Simulation summary

r²SCAN predicts that Hf5ZrMnZn5 [Imm2, #44] has a ΔH_f of -0.22 eV atom⁻¹.

rVV10 gives InGa5Se2S4 [Cm] a ΔH_f of -0.65 eV atom⁻¹.

vdW-DF3-opt2 gives TaW3N4 [P-6m2, #187] (remark: doubtful: it includes the strain energy of another functional's geometry) a ΔH_f of -0.56 eV atom⁻¹.

PET-OMat-S (machine-learned potential) predicts that Ni6Zn8Ga [R-3, #148] has a ΔH_f of -0.17 eV atom⁻¹.

r²SCAN gives LaScAl2 [P4/mmm, #123] a ΔH_f of -0.44 eV atom⁻¹.

r²SCAN gives La3Y5Bi4As2Te2 [Cm, #8] a ΔH_f of -1.46 eV atom⁻¹.

r²SCAN predicts that BaSr3SnS5 [Cm, #8] has a ΔH_f of -2.02 eV atom⁻¹.

MACE-MPA-0 (machine-learned potential) gives In2B2As3Sb [Cm, #8] (remark: doubtful: it relaxed to a cell whose proportions differ from the given one's by over 8%) a ΔH_f of 0.18 eV atom⁻¹.

LDA predicts that Ag3Zn6GaB2O12 [I222, #23] (remark: doubtful: it includes the strain energy of another functional's geometry) has a ΔH_f of -1.71 eV atom⁻¹.

rVV10 predicts that CaY2Au3 [P4/mmm, #123] (remark: doubtful: it includes the strain energy of another functional's geometry) has a ΔH_f of -0.87 eV atom⁻¹.

rev-vdW-DF2 predicts that InAlS2Se [Cmc21] has a ΔH_f of -0.85 eV atom⁻¹.

r²SCAN gives In4Sc2Ag5Pd [I4mm] a ΔH_f of -0.24 eV atom⁻¹.

PET-MAD-S 1.6 (machine-learned potential) predicts that Sc3SiSe [P21/m] has a ΔH_f of -1.07 eV atom⁻¹.

SCAN+rVV10 gives NiSbAs [Pmn21] (remark: doubtful: it includes the strain energy of another functional's geometry) a ΔH_f of -0.26 eV atom⁻¹.

PBEsol gives K2TlFeO4 [I-4] (remark: not the ground state) a ΔH_f of -1.24 eV atom⁻¹.

rMS-RPBEl gives ordered Ta1.5Nb1.5S4 [Pm, #6] (remark: doubtful: it includes the strain energy of another functional's geometry) a ΔH_f of -0.98 eV atom⁻¹.

LDA gives Pd4CuNiIn6 [I4/mmm, #139] (remark: doubtful: it includes the strain energy of another functional's geometry) a ΔH_f of -0.36 eV atom⁻¹.

HSE06 gives ordered Sr0.5Ca0.5Co2GaB [C2, #5] (remark: doubtful: it includes the strain energy of another functional's geometry) a ΔH_f of 0.10 eV atom⁻¹.

r²SCAN predicts that Rh5Ge3 [Pbam, #55] has a ΔH_f of -0.47 eV atom⁻¹.

rVV10 gives Hf2Ti2VSe10 [C2/m, #12] a ΔH_f of -1.05 eV atom⁻¹.

r²SCAN predicts that Ti3Rh2NiGaAl2 [Amm2] has a ΔH_f of -0.77 eV atom⁻¹.

MS-PBEl gives Cd2PbGeP4 [I-4, #82] a ΔH_f of 0.02 eV atom⁻¹.

HSE06 predicts that BaSrMgS2Br2 [Cmcm] has a ΔH_f of -2.09 eV atom⁻¹.

SOGGA gives MgCd3O4 [Cmmm] a ΔH_f of -1.42 eV atom⁻¹.

SCAN predicts that ScGaO3 [P6_3cm, #185] (remark: doubtful: it includes the strain energy of another functional's geometry) has a ΔH_f of -3.02 eV atom⁻¹.

HSE06 gives PdAuIn2 [Fm-3m, #225] (remark: doubtful: it includes the strain energy of another functional's geometry) a ΔH_f of -0.40 eV atom⁻¹.

PBEsol gives KBiO2 [C2/c] a ΔH_f of -1.41 eV atom⁻¹.

AM05 gives LaZrPd2 [P4/mmm, #123] (remark: doubtful: it includes the strain energy of another functional's geometry) a ΔH_f of -0.62 eV atom⁻¹.

HSE06 predicts that TiTaNb3C4 [Cm, #8] (remark: doubtful: it includes the strain energy of another functional's geometry) has a ΔH_f of -0.81 eV atom⁻¹.

MACE-MPA-0 (machine-learned potential) predicts that Pd2Cu2Sn [C2/m] has a ΔH_f of -0.27 eV atom⁻¹.

SevenNet-0 (machine-learned potential) gives Sr2TaNO3 [Cmcm] a ΔH_f of -2.57 eV atom⁻¹.

SevenNet-l3i5 (machine-learned potential) predicts that Al3Ga3As2Sb4 [C222, #21] has a ΔH_f of 0.01 eV atom⁻¹.